{"formula": "Hf2P", "sg": "P-62m", "xc": "PW91", "calculated VBM–CBM gap [eV]": 0.00}